First-principles data

At the r2SCAN level, Y3Si5 on AlGaAs2(110) shows an interface energy of 0.0985 J/m².
According to r2SCAN, In2AsP (001) with a Hf overlayer has an interface energy of -1.00 J/m².
At the r2SCAN level, Ge (110) with an IrSi overlayer shows an interface energy of 1.05 J/m².
At the r2SCAN level, ZnTe (110) with an Er3Si5 overlayer shows an interface energy of -0.337 J/m².
At the r2SCAN level, SiGe (110) with a CoSi overlayer shows an interface energy of 1.68 J/m².
At the r2SCAN level, SiGe (110) with a Nb overlayer shows an interface energy of 0.111 J/m².
At the r2SCAN level, TiSi on Ge(111) shows an interface energy of 0.714 J/m².
At the r2SCAN level, InGaAs2 (001) with an YAs overlayer shows an interface energy of 1.02 J/m².